Within r2SCAN shifted to the HSE06 gap, FeGeOS (P212121) is found to have a computed absorption threshold measured from the band-gap energy of 0.12 eV, a direct absorption edge (α = 10 μm⁻¹) of 2.65 eV, an α_dir(589 nm) of 0.00 per μm and an ideal solar cell efficiency for a 0.5 μm thick absorber with direct absorption only of 13.9 %.